Calculated properties

Q: What does PBEsol on HSE06 geometries give for a defect pair of substitutional F on the O site and substitutional Y on the Hf site (FO–YHf) in monoclinic hafnium oxide (charge -1, spin 1/2, on the O site with 3 Hf at a mean 2.08 Å, about C1 symmetry, nucleus: Hf with 7 O at 2.04 to 2.26 Å, 5.65 Å from the atom with the most spin) (remark: hardly checked against measurements for such a metal; the orbital term is left out, and may be large; the isotropic part lacks core polarization)?
A: The A_iso(¹⁷⁷Hf) is 18.3 MHz and the ¹⁷⁷Hf anisotropic hyperfine parameter b (A∥ = a + 2b) is -0.54 MHz.